{"formula": "polar orthorhombic (Pca21) Hf₀.₅Zr₀.₅O₂ with Sc on 6.25% of the cation sites and P on 6.25% of the cation sites", "case": "σ = 0, Hf₁₄Zr₁₄Sc₂P₂O₆₄ SQS (one configuration), monodomain, direction 1 = longest axis, direction 3 = +P defined from the fluorite structure", "xc": "DFT-PBEsol", "remark": "not checked against measurements; uncertain, as one strain is very soft; linear only in small strains; functionals disagree widely", "piezoelectric constant d33 [pm/V]": 0.7}
{"formula": "polar orthorhombic (Pca21) Hf₀.₂₅Zr₀.₇₅O₂ with Al on 6.25% of the cation sites and compensating vacancies on 1.56% of the O sites", "case": "σ = 0, Zr₂₃Hf₇Al₂O₆₃ SQS (one configuration), monodomain, direction 1 = longest axis, direction 3 = +P defined from the fluorite structure", "xc": "r²SCAN+rVV10", "remark": "not checked against measurements; functionals disagree widely", "piezoelectric constant d33 [pm/V]": -2.0, "piezoelectric constant d33,f of a clamped film (along c) [pm/V]": -3.94}
{"formula": "polar orthorhombic (Pca21) ZrO₂ with Mg on 6.25% of the cation sites and Mo on 6.25% of the cation sites", "case": "σ = 0, Zr₂₈Mg₂Mo₂O₆₄ SQS (one configuration), monodomain, direction 1 = longest axis, direction 3 = +P defined from the fluorite structure", "xc": "DFT (LDA)", "remark": "not checked against measurements", "piezoelectric constant d33 [pm/V]": -3.6, "piezoelectric constant d31 [pm/V]": -2.6, "piezoelectric constant d32 [pm/V]": -2.7, "piezoelectric constant d15 [pm/V]": -2.9, "piezoelectric constant d24 [pm/V]": 10.6, "piezoelectric constant d33,f of a clamped film (along c) [pm/V]": -5.34}
{"formula": "wurtzite GaN with Li on 8.33% of the cation sites and Zr on 16.7% of the cation sites", "case": "stress-free, one quasi-random Ga36Zr8Li4N48 cell, single domain", "xc": "DFT (LDA)", "remark": "the same calculation in r2SCAN+rVV10 missed its lab check", "piezoelectric constant d33 [pm/V]": 11.8, "piezoelectric constant d31 [pm/V]": -4.2, "piezoelectric constant d15 [pm/V]": -4.6, "piezoelectric constant d33,f of a clamped film (along c) [pm/V]": 8.01}
{"formula": "polar orthorhombic (Pca21) Hf₀.₅Zr₀.₅O₂ with Pr on 12.5% of the cation sites and compensating vacancies on 3.12% of the O sites", "case": "σ = 0, Hf₁₄Zr₁₄Pr₄O₆₂ SQS (one configuration), monodomain, direction 1 = longest axis, direction 3 = +P defined from the fluorite structure", "xc": "DFT-PBEsol", "remark": "not checked against measurements", "piezoelectric constant d33 [pm/V]": -1.9, "piezoelectric constant d31 [pm/V]": 1.4, "piezoelectric constant d32 [pm/V]": -2.9, "piezoelectric constant d15 [pm/V]": 3.7, "piezoelectric constant d24 [pm/V]": 11.0, "piezoelectric constant d33,f of a clamped film (along c) [pm/V]": -2.55}
{"formula": "wurtzite-type AlN with beryllium substituted on 4.17% and titanium on 4.17% of the cation sites", "case": "zero stress, one Al₄₄Be₂Ti₂N₄₈ special quasirandom structure (SQS), single-domain", "xc": "DFT-HSE06", "remark": "the same calculation in r2SCAN+rVV10 missed its lab check", "piezoelectric constant d33 [pm/V]": 5.8, "piezoelectric constant d31 [pm/V]": -2.2, "piezoelectric constant d15 [pm/V]": -2.2, "piezoelectric constant d33,f of a clamped film (along c) [pm/V]": 4.38}
{"formula": "polar orthorhombic (Pca21) Hf₀.₂₅Zr₀.₇₅O₂ with Y on 6.25% of the cation sites and compensating vacancies on 1.56% of the O sites", "case": "σ = 0, Zr₂₃Hf₇Y₂O₆₃ SQS (one configuration), monodomain, direction 1 = longest axis, direction 3 = +P defined from the fluorite structure", "xc": "DFT-HSE06", "remark": "not checked against measurements", "piezoelectric constant d33 [pm/V]": -1.4, "piezoelectric constant d31 [pm/V]": -3.3, "piezoelectric constant d32 [pm/V]": -2.4, "piezoelectric constant d15 [pm/V]": -3.4, "piezoelectric constant d24 [pm/V]": 6.9, "piezoelectric constant d33,f of a clamped film (along c) [pm/V]": -3.08}